At the DFT-PBEsol level, Pt₂NiAg₂Cu₇ (space group Pmmm) (-1.2% equibiaxial strain in (001)) shows a longest center-to-vertex distance in the Cu coordination polyhedron of 2.759 Å and a strain perpendicular to the (001) plane of 1.679 %.